MgGeZn₂O₄ (Pmm2, no. 25), using the MgSnZn₂O₄ cell parameters by HSE => calculated band gap 2.54 eV
AuAlS2 (Pccm) by HSE06+D3(BJ) => calculated band gap 2.15 eV
Mo₅Ta₃ (Amm2, no. 38) by GGA-PBEsol => calculated band gap 0.00 eV
MoTa₂ (Fmmm, no. 69) by DFT-LDA => calculated band gap 0.00 eV
InCoSb (F4̄3m, no. 216) by MS2 => calculated band gap 0.00 eV
In₂ScN₃ (P3m1, no. 156), biaxially strained by -2% in the (0001) plane by HSE => calculated band gap 1.67 eV
Nb₅TaK₂O₁₆ (P1, no. 1) by r²SCANh => calculated band gap 4.11 eV
tetragonal TiPbO₃ (P4mm, no. 99), -2% strain applied along the [100] axis by GLLB-SC => calculated band gap 3.26 eV
Mg6SSe2Te3 (Pm) by HSE => calculated band gap 2.78 eV
two-layer pseudowollastonite (CaSiO3) (C2/c) by HSE => calculated band gap 6.56 eV
Sc₂SbO₂ (I4/mmm, no. 139) by GGA-PBEsol => calculated band gap 0.00 eV
WSe₂ (R3̄m, no. 166) by sX-LDA => calculated band gap 0.00 eV; vs experiment: WSe2 (phase not stated): band gap = 1.2 eV (indirect, bulk, p-type)
NiPtGeSi (Pmm2, no. 25), at 2.5 GPa by HSEsol => calculated band gap 0.00 eV
Sn3Si2Ge2C3 (Cm) by HSE => calculated band gap 0.00 eV
SnMo₄GeC₂ (P6̄m2, no. 187), using the Mo₄AlGeC₂ cell parameters by HSE => calculated band gap 0.00 eV
Sr₂OIBr (Ima2, no. 46), biaxially strained by -0.75% in the (100) plane by r²SCAN+SOC => calculated band gap 4.04 eV
hexagonal La2O3 (P-3m1), +3% uniaxial strain along [11-20] by HSE => calculated band gap 5.22 eV; vs experiment: unstrained La2O3 (P-3m1): band gap = 5.7 eV
B₃As₂Sb (P3m1, no. 156), biaxially strained by -0.75% in the (101̄0) plane by GW (G₀W₀@r²SCAN) => calculated band gap 1.27 eV
Al₂GaScN₄ (Pmm2, no. 25), biaxially strained by -1% in the (001) plane by DD-RSH-CAM => calculated band gap 4.50 eV
Zr₂SrBaO₆ (I4̄2m, no. 121) by GW (G₀W₀@r²SCAN) => calculated band gap 5.23 eV
GaAl₃Te₆ (P1, no. 1) by GW (G₀W₀@HSE06) => calculated band gap 1.51 eV
Al₆PAs₄Sb (P3m1, no. 156) by rSCAN => calculated band gap 0.90 eV
Al₂MgSe₄ (R3̄m, no. 166), using the MgAl₂S₄ cell parameters by DD-RSH-CAM => calculated band gap 2.57 eV
Li₂ClBr (I4̄2d, no. 122) by r²SCANh => calculated band gap 6.64 eV